Computed values

ZrVO4 (space group I41/a, no. 88) by r²SCAN+U => in-plane electron effective mass m*_ab 1.4 m_e, c-axis electron effective mass 18 m_e
NaCa3OsO6 (space group R-3c, no. 167) by r2SCAN => in-plane electron effective mass m*_ab 6.5 m_e, c-axis electron effective mass 6.8 m_e
RbK2UCl6 (space group R3, no. 146) by r²SCAN+U => in-plane electron effective mass m*_ab 3.0 m_e, c-axis electron effective mass 2.0 m_e
NbSe2Br2 (space group C2/m, no. 12) by r²SCAN+rVV10 => electron mass 34° off the c-axis 0.33 m_e, electron effective mass m* along a direction tilted 34° from the reciprocal axis a* 3.2 m_e, m_e*[010] 6.6 m_e